Computed values

When BaSn5 (space group P6/mmm) (after r2SCAN structural relaxation) is calculated with HSE06 hybrid DFT, the Fermi velocity averaged over the Fermi surface is 12.1 ×10⁵ m/s.